First-principles data

r2SCAN predicts that Ni4B3 (Pnma) has a shear modulus of 118 GPa and a Young's modulus of 310 GPa.
r2SCAN predicts that a trigonal As2O9Sr3Zn(10-10) slab (P-3m1) (remark: perhaps lowered by a distortion) has a surface energy of 0.58 J/m2.
r2SCAN+rVV10 gives a rhombohedral Ge3Te4(0001) slab (R-3m) a surface energy of 0.19 J/m2.
a learned potential, quasi-harmonic to first order, on a structure that the potential relaxed and DFT didn't predicts that rhombohedral AlCOSc (R-3m) has a thermal expansion along c at 300 K by a learned potential of 2.1 10⁻⁶/K.
HSE06 predicts that cubic Bi4Cu3La3 (I-43d) has a theoretical band gap of 0.53 eV.
r2SCAN, harmonic gives rhombohedral ordered ZnTe0.25Se0.75 (R3m) a lowest optical phonon at Γ (negative if imaginary) by r2SCAN of 39 cm⁻¹, a highest phonon at Γ without the LO shift by r2SCAN of 235 cm⁻¹, a lowest phonon among the waves that double the cell (negative if imaginary) by r2SCAN of 24 cm⁻¹, a most imaginary phonon (negative, or 0 if there is none) by r2SCAN of 0 cm⁻¹, a top of the phonon spectrum by r2SCAN of 242 cm⁻¹ and a mean phonon frequency by r2SCAN of 145 cm⁻¹.
r2SCAN predicts that tetragonal BeSe2Zn (I-42d) has a bulk modulus of 72 GPa.
r2SCAN predicts that tetragonal NZr2 (P42/mnm) has a net moment of 0.00 μB/atom.